When the (001) surface of Sc5Sb4Te [I4/m] (5.8 Å film) is calculated with PET-OMat-S (machine-learned potential), the E_surf is 0.44 J m⁻².
When the (110) facet of CdO2Zn [Cmc21] (9.1 Å thick layer) is calculated with r²SCAN+D3(BJ) (remark: doubtful: the cells may differ in a second way, such as a distortion that only some of them made, so their differences needn't come from the stated change), the electron affinity (EA) is 5.02 eV.
We ran PBEsol on KNa7O4 [Imm2] and found that its V/N is 17.5 Å3/atom.
We ran r²SCAN+D3(BJ)-ATM on the (11-20) facet of Ag2AsBa2Sb [P-6m2] (4.7 Å thick layer) and found that its E_vac − E_VBM is 3.62 eV.
We ran HSE06 on a Fe_Ru center (site 3 of 3) in MgRu5Y6 [C2/m] (on 1 of 10 sublattice sites) (remark: doubtful: it includes the strain energy of another functional's geometry) and found that its ΔE_sub is 0.86 eV.
We ran vdW-DF-cx on a Ni_Pb center in α-OPb (on 1 of 16 sublattice sites) (remark: doubtful: it includes the strain energy of another functional's geometry) and found that its ΔE_sub is 1.15 eV.
When the (110) facet of AuCuInTi [F-43m] (9.0 Å thick layer) is calculated with HSE06, the computed energy gap is 0.00 eV.
We ran SG4 on the (100) facet of PdZn3 [I4/mmm] (9.4 Å thick layer) (remark: doubtful: it includes the strain energy of another functional's geometry) and found that its E_surf is 1.42 J m⁻².
We ran PBEsol on SrAg2Al2 [P4/nmm] and found that its V/N is 21.4 Å3/atom.
We ran HSE06 on LaYNiCu [Amm2] and found that its density of states within about 0.4 eV of the Fermi energy is 0.670 states/eV per atom.
We ran LDA on the (110) surface of AlNbO4 [C2/c] (8.6 Å film) and found that its electron affinity (EA) is 4.30 eV.
We ran HSEsol on CaPt4Ag [F-43m] (remark: doubtful) and found that its density of states within about 0.4 eV of the Fermi energy is 0.352 states/eV per atom.
When the (100) facet of AlCaGaZn2 [I-4m2] (10.1 Å thick layer) is calculated with r2SCAN (remark: doubtful), the density of states within about 0.2 eV of the Fermi energy is 0.369 states/eV per atom.
We ran HISS+SOC on the (100) facet of Ba2H2Te [I4/mmm] (13.0 Å thick layer) and found that its computed energy gap is 1.02 eV.
When a Ge_Ga center in Ga2PTi6 [P-62m] (on 1 of 6 sublattice sites) is calculated with r²SCAN+SOC, the density of states within about 0.4 eV of the Fermi energy is 0.782 states/eV per atom.
When the (101) facet of In2ScY2 [P4/mbm] (7.6 Å thick layer) is calculated with HSE06, the density of states within about 0.2 eV of the Fermi energy is 0.649 states/eV per atom.